GGA-PBEsol predicts that CoIrZr$_2$ (R$\bar{3}$m) has a ΔH$_f$ of -0.57 eV atom⁻¹.
GGA-PBEsol gives Nb2Rh (Fmmm) a ΔH$_f$ of -0.23 eV atom⁻¹.
PBEsol+DMFT gives a sheet of WMo2S6 a max. long-lived d moment (PM state) of 0.000 Bohr magnetons and a largest equal-time local magnetic moment of any d shell of 1.719 Bohr magnetons.
PET-MAD-S 1.6 (machine-learned potential) gives CdMg$_3$Se$_6$Zn$_2$ (Cm) an average volume per atom of 25.5 Å^3/atom.
r2SCAN+rVV10 predicts that YLuSb (P4/nmm) (on the lattice of YScSb) has a density of states within about 0.2 eV of the Fermi energy of 0.661 states/eV per atom.
GGA-PBEsol gives Ag$_2$BaSbZn (Imm2) a B$_0$ of 58 GPa.
r²SCAN gives La2NiVO6 (R-3) an average volume per atom of 11.8 Å^3/atom.
SCAN+rVV10 gives KSrSb (P63/mmc) an orientationally averaged effective hole mass (harmonic average) of 0.183 mₑ.
r²SCAN predicts that Al$_3$As$_3$In$_4$P$_4$ (R3m) has an a of 4.103 Å, a c-axis lattice parameter of 70.44 Å, a density of 4.312 g/cc, an avg. NN distance r$_{NN}$ of 2.459 Å, a shortest center-to-vertex distance in the In coordination polyhedron of 2.533 Å and a longest In–neighbour distance in the first coordination sphere of 2.645 Å.
r2SCAN+D3(BJ) predicts that S$_7$TaTeW$_3$ (P3m1) has an a of 3.249 Å, a c-axis lattice parameter of 25.12 Å, a density of 7.843 g/cc, an avg. NN distance r$_{NN}$ of 2.449 Å, a shortest center-to-vertex distance in the S coordination polyhedron of 2.402 Å and a longest S–neighbour distance in the first coordination sphere of 2.451 Å.
r²SCAN gives CoMn$_7$ (Fm$\bar{3}$m) (remark: not the ground state; doubtful) a ΔH$_f$ of 0.48 eV atom⁻¹.
PET-OMat-S (machine-learned potential) predicts that B$_3$CHf$_2$ (Imm2) (-3% uniaxial strain along [010]) has an average volume per atom of 9.5 Å^3/atom.